Compound; Symmetry; Case; Functional; Remark; D(E) averaged from about 0.4 eV below to about 0.4 eV above E_F [states/eV per atom]
LaNi4Cu; F-43m; -; HSEsol; -; 0.560
6R-TaSe2; R3m, no. 160; Ta-site Hf (site 2 of 2), dopant: Hf, 12.5%; rVV10; doubtful: the cells may differ in a second way, such as a distortion that only some of them made, so their differences needn't come from the stated change; 0.536
hexagonal intermetallic MoIr3; P63/mmc, no. 194; Mo-site Lu, 1 out of 6; LDA; -; 0.554
BaSi2; P6/mmm; neutral Ba interstitial, 36-atom cell; r2SCAN; -; 0.457
CoAl6Si2; P31m; -; LDA; -; 0.264
rhombohedral Pd3Se4 (palladium selenide); R-3m, no. 166; neutral vacancy on the Se sublattice (site 2 of 2), 28-atom supercell; r2SCAN; -; 0.360
monoclinic Y4AsP2; P21/m, no. 11; -; r2SCAN+SOC; -; 0.541
orthorhombic Mo4N3 (molybdenum nitride); Imm2, no. 44; N-site O (site 2 of 2), dopant: O, 16.7%; r2SCAN+D3(BJ); -; 0.408